Simulation summary

gas-phase reaction InMe2(NiPr2) → InMe2(NHiPr) + propene by PBE0-D3(BJ) (remark: not checked against measurements) -> activation entropy at 298 K and 1 bar (one step) 5 J/(mol K)
bimolecular gas-phase exchange TaBr₅ + SiH(CH₃)₃ → TaHBr₄ + SiBr(CH₃)₃ by ωB97X-D3(BJ) -> activation entropy at 298 K and 1 bar (from separated reactants, singlet path) -172.9 J/(mol K), zero-point contribution to the activation enthalpy (from separated reactants, singlet path) 3.3 kJ/mol
gas-phase protolysis Ru(Me-amd)2(CO)2 + N2H4 → Ru(Me-amd)(NH2NH)(CO)2 + HMe-amd, HMe-amd: N,N'-dimethylacetamidine, Me-amd: N,N'-dimethylacetamidinate by ωB97X-D3(BJ) -> activation entropy at 298 K and 1 bar (from separated reactants, singlet path) -194.8 J/(mol K), zero-point contribution to the activation enthalpy (from separated reactants, singlet path) -0.2 kJ/mol
gas-phase abstraction Rh(MeCp)(chd) + Br → Rh(cyclo[C(CH2)CHCHCHCH])(chd) + HBr, chd: 1,3-cyclohexadiene by ωB97X-D3(BJ) -> activation entropy at 298 K and 1 bar (from separated reactants, doublet path) -134.3 J/(mol K), zero-point contribution to the activation enthalpy (from separated reactants, doublet path) -16.9 kJ/mol
gas-phase abstraction pathway from SiH₃N(CH₃)₂ + CF₃ to SiH₂N(CH₃)₂ + CHF₃ by ωB97X-D3(BJ) -> activation entropy at 298 K and 1 bar (from separated reactants, doublet path) -145.1 J/(mol K), zero-point contribution to the activation enthalpy (from separated reactants, doublet path) -6.8 kJ/mol
gas-phase protolysis Al(CH3CH(CH3)O)(CH3)2 + CH3C(O)OH → Al(CH3CH(CH3)O)(CH3C(O)O)(CH3) + CH4 by ωB97X-D3(BJ) -> activation entropy at 298 K and 1 bar (from separated reactants, singlet path) -204.6 J/(mol K), zero-point contribution to the activation enthalpy (from separated reactants, singlet path) -3.9 kJ/mol
the gas-phase protolysis AlH(CH3)2 + HBr → AlH(CH3)Br + CH4 by ωB97X-D3(BJ) -> activation entropy at 298 K and 1 bar (from separated reactants, singlet path) -142.1 J/(mol K), zero-point contribution to the activation enthalpy (from separated reactants, singlet path) 3.7 kJ/mol
protonolysis reaction TaBr₅ + (CH₃)₃CNH₂ → Ta((CH₃)₃CNH)Br₄ + HBr in the gas phase by ωB97X-D3(BJ) -> activation entropy at 298 K and 1 bar (from separated reactants, singlet path) -180.6 J/(mol K), zero-point contribution to the activation enthalpy (from separated reactants, singlet path) -10.5 kJ/mol
gas-phase reaction Mo(MeCp)(CO)(NO) + Si(OH)(OSiH3)3 → MoH(OSi(OSiH3)3)(MeCp)(CO)(NO), second reactant: a molecular model of a lone silanol; surface modeled: silica by ωB97X-D3(BJ) -> activation entropy at 298 K and 1 bar (from separated reactants, singlet path) -229.1 J/(mol K), zero-point contribution to the activation enthalpy (from separated reactants, singlet path) -4.9 kJ/mol
the gas-phase ligand exchange RuOF4 + SiH(CH3)3 → RuH(O)F3 + SiF(CH3)3 by ωB97X-D3(BJ) -> activation entropy at 298 K and 1 bar (from separated reactants, singlet path) -169.1 J/(mol K), zero-point contribution to the activation enthalpy (from separated reactants, singlet path) 3.8 kJ/mol
vapor-phase conversion of IrCl(CO)₃ into IrHClI(CO)₃ via HI oxidative addition by ωB97X-D3(BJ) -> activation entropy at 298 K and 1 bar (from separated reactants, singlet path) -155.4 J/(mol K), zero-point contribution to the activation enthalpy (from separated reactants, singlet path) 4.1 kJ/mol
gas-phase conversion of Sn(CH₃)₄ to Sn(CH₃)₃Cl via protonolysis by HCl with release of CH₄ by ωB97X-D3(BJ) -> activation entropy at 298 K and 1 bar (from separated reactants, singlet path) -132.0 J/(mol K), zero-point contribution to the activation enthalpy (from separated reactants, singlet path) 2.3 kJ/mol